| Formula | Method | Remark | Result |
|---|---|---|---|
| gas-phase reaction Sc(SiH3)3 → Sc(SiH3)2 + SiH3 | a collision-limit estimate on ωB97M(2)//PBE0-D3(BJ) | not checked against measurements | log10 of an upper bound on the high-pressure rate constant in s⁻¹ at 200 °C -5.3; log10 of an upper bound on the high-pressure rate constant in s⁻¹ at 300 °C -1.2; log10 of an upper bound on the high-pressure rate constant in s⁻¹ at 400 °C 1.6 |
| the gas-phase reaction ZrEt(OMe)3 → Zr(OMe)3 + Et | a collision-limit estimate on PBE0-D3(BJ) | not checked against measurements | log10 of an upper bound on the high-pressure rate constant in s⁻¹ at 400 °C -0.8 |